Calculated properties

CaCu (Cmcm)
functional: PBEsol
volume: 22.8 Å³/atom

BeTe (beryllium telluride) (P4<sub>2</sub>/mnm), at a pressure of 2 GPa
functional: PET-OMat-S (machine-learned potential)
volume: 23.0 Å³/atom

Ti<sub>2</sub>GaB<sub>6</sub> (R-3m)
functional: PET-OMat-S (machine-learned potential)
bulk modulus: 241 GPa

BaPdAs (P-6m2)
functional: PBEsol
electrons' mean free path at 300 K: 4.897 nm

ZrZn<sub>2</sub> (P-62m)
functional: SevenNet-0 (machine-learned potential)
formation energy: -0.25 eV/atom
measured: ZrZn2 (Fd-3m): formation enthalpy = -148 kJ/mol, or -0.512 eV/atom (298 K)

Ba5Mg (P4/mmm)
functional: PET-OMat-S (machine-learned potential)
bulk modulus: 9 GPa

L10 VRh
functional: MS-B86bl
density of states within about 0.4 eV of the Fermi level: 1.058 states/eV per atom

BaSr2Tl3S3Cl3 (Cm)
functional: AM05
calculated smallest direct gap: 2.662 eV

Ba<sub>2</sub>Ca<sub>2</sub>Ag<sub>4</sub>As<sub>3</sub>P (Cm)
functional: PBEsol
formation energy: -0.79 eV/atom

TaCu3 (P4/mmm)
functional: PBEsol
lattice constant a: 2.712 Å
lattice constant c: 7.057 Å
density: 11.89 g/cm³
mean distance to the nearest neighbour: 2.541 Å

YCu2Al3 (P6/mmm)
functional: PBEsol
density of states within about 0.2 eV of the Fermi level: 0.262 states/eV per atom
shear modulus (Hill average): 74.35 GPa
Young's modulus (Hill average): 181.2 GPa
elastic constant C11: 190.4 GPa
elastic constant C12: 55.67 GPa
elastic constant C13: 64.58 GPa

ZrTiMoPd (F-43m)
functional: rev-vdW-DF2
remark: doubtful: it includes the strain energy of another functional's geometry
formation energy: -0.37 eV/atom

CuAu<sub>2</sub>PdIn (P3m1)
functional: r²SCAN
remark: doubtful: this method may have relaxed the cell to another structure than the given one
volume: 18.0 Å³/atom

CsRbHCl (R3m)
functional: PBEsol
shear modulus (Hill average): 7.07 GPa
Young's modulus (Hill average): 17.78 GPa
elastic constant C11: 19.77 GPa
elastic constant C12: 7.15 GPa
elastic constant C13: 8.87 GPa

ordered Mg<sub>0.5</sub>Cd<sub>0.5</sub>Se (P1)
functional: rev-vdW-DF2
remark: doubtful: it includes the strain energy of another functional's geometry
formation energy: -0.87 eV/atom

K<sub>3</sub>Na<sub>6</sub>As<sub>2</sub>P (Immm), (010) biaxial strain, ε = +1.5%
functional: r²SCAN
lowest optical phonon at the zone centre (negative if imaginary): 47.03 cm⁻¹

YSF (yttrium sulfide fluoride) (Pnma)
functional: DD-r²SCANH
calculated smallest direct gap: 4.810 eV

MnCuZn<sub>6</sub> (P4/mmm), (001) biaxial strain, ε = -1%
functional: HSE06
calculated band gap: 0.00 eV

Hg3ZnS2Te2 (Pmm2), -2.4% biaxial strain in the (001) plane
functional: Stillinger-Weber (force field)
lowest optical phonon at the zone centre (negative if imaginary): 38.92 cm⁻¹

YCuInGa₄ (P4/mmm)
functional: AM05+SOC
calculated band gap: 0.00 eV

MoRu<sub>2</sub> (I4/mmm)
functional: PBEsol
resistivity times mean free path, ρλ (in the basal plane): 4.000 10⁻¹⁶ Ω m²
resistivity times mean free path, ρλ (along c): 5.206 10⁻¹⁶ Ω m²

Cd2Be4S3Se3 (P3m1)
functional: HSE06
elastic constant C13: 41.05 GPa
elastic constant C33: 171.3 GPa
elastic constant C44: 30.43 GPa
Poisson's ratio (Hill average): 0.282
longitudinal speed of sound in a polycrystal: 5.279 km/s
transverse speed of sound in a polycrystal: 2.907 km/s

Pb3SiCl2 (C2/m)
functional: HSE06
highest zone-centre vibration of the computed cell: 308.6 cm⁻¹

Sc2InN3 (C2/m)
functional: PBEsol
volume: 11.6 Å³/atom